Task: estimate the LDA result for a sheet of AgGeSeS2 (C2/m) (2 layers).
Answer: average DOS within approximately ±0.2 eV of the Fermi level 0.550 states/eV per atom